monoclinic praseodymium sesquioxide by DFT-r2SCAN => formation energy -3.58 eV per atom [lab value: Pr2O3 (phase not stated): formation enthalpy = -1828.8 kJ/mol (298 K)]